Within DFT-PBEsol, BaSrSi4 (I-4m2, No. 119) (biaxially strained by +1.5% in the (001) plane) is found to have a strain normal to the (001) plane of -0.518 %.
ZrTi3O8 (P1, No. 1) (biaxially strained by +1% in the (001) plane) was studied in GFN1-xTB (tight binding) (remark: doubtful: it relaxed to a cell whose proportions differ from the given one's by over 8%), where its calculated band gap equals 2.3 eV.
SnSi3C2Ge2 (Pm) (+0.8% biaxial strain in the (010) plane) was studied in DFT-r2SCAN, where its volume equals 17 Å³/atom.
Sc3C2F (P-3m1) (P-3m1 order with 17% unlike pairs) was studied in DFT-r2SCAN, where its volume equals 13 Å³/atom.